First-principles data

crystal; space group; case; method; remark; result
Ir2Sn2SeS; Pc; +2.4% biaxial strain in the (010) plane; HSE06; -; "lattice constant a 6.461 Å; lattice constant b 6.188 Å; lattice constant c 6.488 Å; density 10.14 g/cm³; mean distance to the nearest neighbour 2.477 Å; shortest distance from S to its first shell of neighbours 2.362 Å"
WPd₈; No. 139; -; MACE-MPA-0 (machine-learned potential); without LO-TO splitting; highest zone-center phonon 199 cm-1